Computed values

| Compound | Symmetry | Theory | 4d orbital population per Nb atom (occupied states) | Barycentre of the filled part of the Nb 4d band referenced to the Fermi energy [eV] | 3d orbital population per Cr atom (occupied states) | Barycentre of the filled part of the Cr 3d band referenced to the Fermi energy [eV] | 3d orbital population per Mn atom (occupied states) | Barycentre of the filled part of the Mn 3d band referenced to the Fermi energy [eV] |
|---|---|---|---|---|---|---|---|---|
| orthorhombic Fe₂MnCr₅Nb₄ | Amm2 | r²SCAN | 4.3 | -2.19 | 5.2 | -2.02 | 5.7 | -2.40 |